Simulation summary

[r²SCAN] CuAl0.5Rh0.5O2 in R-3m, substitutionally disordered alloy: formation energy per atom = -1.54 eV per atom
[HSE] Ni5O8 (nickel oxide) in C2/m, (100) facet, terminated by Ni over 4 O, from the bulk band edges: valence band maximum below the vacuum level = 6.67 eV
[r²SCAN+rVV10] Ca5Sb3 (calcium antimonide) in P6_3/mcm, (0001) facet, terminated by half a plane of Ca over Ca3Sb3: WF = 2.27 eV
[r²SCAN+rVV10] Bi2MnSe4 (bismuth manganese selenide) in C2/m, (31-2) facet, terminated by Se over Bi: displacement of surface selenium atoms away from the middle of the slab = 0.15 Å
[r²SCAN with HSE06 band edges] Sr2Ti3O8 (strontium titanium oxide) in C2/m, lithium incorporated on the strontium sublattice, under the most favorable growth conditions for the defect: formation energy at the VBM for charge state +2 = -0.43 eV, formation energy at the VBM for charge state +1 = 0.42 eV, formation energy at the VBM for charge state -1 = 2.74 eV
[r²SCAN] lacunar spinel AlV4S8(110) surface in F-43m, terminated by S over S and V: surface energy = 0.58 J m⁻²
[r²SCAN] 6H-BaRuO3 in P63/mmc, neutral O vacancy, site 6h at 0.51 0.03 0.25, O-rich: energy of formation = 3.42 eV
[r²SCAN with HSE06 band edges] YSc3O6 (yttrium scandium oxide) in Ia-3, yttrium self-interstitial: (0/−) thermodynamic transition level above the valence band edge = 5.16 eV, (0/−) thermodynamic transition level below the conduction band edge = 0.25 eV
[r²SCAN] C15b LaMgNi4(100) surface, terminated by Mg over 2 Ni: WF = 3.50 eV
[r²SCAN] YMn2Ge2 (yttrium manganese germanide) in I4/mmm, (101) facet, terminated by Ge over Mn: Mn magnetic moment (topmost sites, within atomic spheres) = 3.95 μ_B
[r²SCAN with HSE06 band edges] B-Ta2O5 in C2/c, Na on Ta's site, in the growth that favours it most: formation energy ΔEf with the Fermi level at the center of the bandgap = 4.18 eV
[HSE] Ag2Zn3F8 in C2/m, Zn vacancy, site 2a at 0 0 0 (remark: further charges may be stable): (−/2−) thermodynamic transition level above the valence band edge = 1.62 eV, (−/2−) thermodynamic transition level below the conduction band edge = 1.98 eV